First-principles data

1. SrCa2Cu9 (space group R-3m, rhombohedral), -3% biaxial (0001) strain at constant perpendicular cell length: r²SCAN DOS within ~0.4 eV of E_F 0.426 states/eV per atom, mean in-plane stress (negative in compression) -5.807 GPa
2. Fe10CoPt (space group P-1): EAM (force field) bulk modulus K 194 GPa
3. Ag4Cu3Al (space group I4/mmm, tetragonal): OFR2 calculated bandgap energy 0.00 eV
4. PbH3Cl (space group Cmc2_1, orthorhombic): r2SCAN+D3(BJ) CBM effective mass 0.42 m0